Calculated properties

NaCl-type LiBr | SCAN | theoretical bandgap 5.9 eV; vs experimental value: band gap 7.9 eV
(11-20)-oriented In<sub>2</sub>AlSbAs<sub>2</sub> surface in P3m1, #156, 4.4 Å thick layer | hybrid DFT (HSE06) | theoretical bandgap 2.2 eV
hafnium titanium oxide (HfTiO<sub>4</sub>) in P2<sub>1</sub>, #4, (100) face, 9.7 Å thick layer | DFT-PBE | theoretical bandgap 2.4 eV; vs experimental value: HfTiO4 (orthorhombic, Pbcn): optical gap 3.42 eV (film, annealed, indirect allowed transition, XPS Hf:Ti 0.38:0.62, optical absorption)
CaCd<sub>3</sub> intermetallic in Pm-3m, #221, (111) face, 13.2 Å thick layer | DFT-PBEsol | theoretical bandgap 0.0 eV
VSnS3Se in P21/m | DFT (LDA) | theoretical bandgap 0.0 eV
Pt2GeSi in Pmc21, (110) surface, 9.3 Å film | DFT (r2SCAN) | theoretical bandgap 0.0 eV
(100)-oriented Cd<sub>2</sub>SSe surface in Pmn2<sub>1</sub>, #31, 8.4 Å thick layer | HSE06@PBE | theoretical bandgap 2.3 eV
Ga<sub>2</sub>SeS in P3m1, #156, atomically thin sheet, 3L | optB88-vdW | theoretical bandgap 1.3 eV